At the DFT-r2SCAN level, the (010) face of Zr3Co in Cmcm, #63 shows a work function of 3.8 eV. At the DFT-r2SCAN level, Dy2IrGa3 in P63/mmc, #194 shows a shear modulus of 75 GPa and a Young's modulus of 186 GPa. At the DFT-r2SCAN level, the (010) face of Tb2Rh3Ga5 in Ibam, #72 shows a surface energy of 1.4 J/m2. According to r2SCAN+rVV10, KCuZnTe2 in Cm, #8 has a density of 5.28 g/cm³ and a cohesive energy of 2.97 eV/atom. In the lab, KCuZnTe2 (tetragonal, I4/mmm) shows a density of 5.172 g/cm³ (calculated from X-ray cell).